Task: estimate the harmonic transition-state theory on optB88-vdW//rev-vdW-DF2 result for the elementary step BH2N(C(CH3)(NCH3))(CH3)* → BH2* + Me-amd* on the (10-15) surface of ruthenium (Me-amd: N,N'-dimethylacetamidinate) (remark: the same calculation in rev-vdW-DF2 missed its lab check on barriers).
Answer: log10 of the forward rate coefficient in s⁻¹ at 200 °C 5.8, log10 of the forward rate coefficient in s⁻¹ at 300 °C 7.2, log10 of the forward rate coefficient in s⁻¹ at 400 °C 8.2, log10 of the reverse reaction rate per site in s⁻¹ at unit coverages and 300 °C 2.3 and log10 of the reaction probability per incident gas molecule at 300 °C 0.0

Task: estimate the harmonic transition-state theory on rev-vdW-DF2 result for the MoF5 + B → MoF4 + BF reaction with all species adsorbed on Mo(110) (remark: this method missed its lab check on barriers; a lower path, on which other bonds change too, may exist).
Answer: log10 of the forward rate constant in site⁻¹ s⁻¹ at 200 °C and unit coverages 1.1, log10 of the forward rate constant in site⁻¹ s⁻¹ at 300 °C and unit coverages 3.3, log10 of the forward rate constant in site⁻¹ s⁻¹ at 400 °C and unit coverages 4.8 and log10 of the reverse reaction rate per site in s⁻¹ at unit coverages and 300 °C -6.0